## CaBSnN [P4/nmm, #129]
DFT-PBEsol results
D(E) averaged from about 0.2 eV below to about 0.2 eV above EF: 0.232 states/eV per atom

## Zn₅V₄ [I4/mmm, #139], +0.8% biaxial strain in the (001) plane
WC results
D(E) averaged from about 0.2 eV below to about 0.2 eV above EF: 0.671 states/eV per atom